{"compound": "Ta₁₀Sb₅As₂Te", "space_group": "Pm", "method": "r²SCAN+rVV10", "G-modulus [GPa]": 68, "Young modulus [GPa]": 171}
{"compound": "Ca₂PtInGaAs₃", "space_group": "P3̄m1", "method": "r²SCAN+rVV10", "G-modulus [GPa]": 32, "Young modulus [GPa]": 84}